- AlCrMnSb (P2_1, monoclinic): optB88-vdW N(E) within ~0.2 eV of E_F 0.793 states/eV per atom, spin polarization near the Fermi level 8.01 %, highest spin magnetic moment among all atomic sites 2.078 μB